Calculated properties

half-Heusler ScNiSb (F-43m) (+0.5% biaxial strain in the (111) plane) was studied in PBEsol (remark: doubtful: the gap is so narrow that the bands may be inverted), where its electron effective mass m* equals 0.80 m₀.
In experiments on SZn (F-43m), the band gap is 3.6 eV (sphalerite). zinc blende SZn (F$\bar{4}$3m) was studied in PBE0@PBE, where its theoretical direct gap E$_{g}$,dir equals 4.150 eV.